{"compound": "substitutional Mg on the Se site in freestanding 2H-WSe2 monolayer", "method": "DFT-HSE06", "remark": "such sites, shapes and spins missed their lab check", "total spin magnetisation (q = -1) [μB]": 1, "shortest Mg–W bond length, charge state -1 [angstrom]": 2.72, "Bader net charge on magnesium in charge state -1 [e]": 1.46}
{"compound": "1H-WSe2 monolayer (free-standing) with two nearest-possible Se vacancies on opposite faces, plus one P atom", "system": "translocation transition state", "method": "HSE06-D3(BJ) on r²SCAN+rVV10 geometries", "remark": "bonds of the sheet break open", "net magnetic moment [μB]": 1, "size of the largest atomic magnetic moment antiparallel to the main moment, integrated over its PAW sphere [μB]": 0.08, "largest on-site moment in the PAW sphere, magnitude [μB]": 0.53, "calculated occupied–unoccupied gap at the Brillouin-zone centre (79-atom periodic sheet) [eV]": 0.75}